Crystal, Symmetry, System, Functional, Remark, Energy relative to the Cm order with 44% unlike pairs [meV/atom]
B2SbAs, Cm, "Cm ordering, 50% unlike pairs", DFT (LDA), doubtful: it includes the strain energy of another functional's geometry, -5.522